Computed values

Within r2SCAN+rVV10, C2/m As2Te3(201) on I-42d CuGaTe2(110) is found to have a work of separation of 0.25 J/m², a shortest distance across of 2.75 Å and an interface dipole of -0.45 eV. D03 LaMg3 (111) on hexagonal MoSe2 (0001) was studied in r2SCAN+rVV10 (remark: this method failed a lab check: work of separation), where its work of separation equals 1.11 J/m².